{"compound": "Pt4Zn", "space_group": "I4/m", "method": "HSE", "formation energy [eV atom⁻¹]": -0.32}
{"compound": "Rb3RhF6", "space_group": "R-3", "method": "LDA", "average ε∞": 2.474, "directionally averaged long-wavelength refractive index": 1.573, "ne − no": 0.003}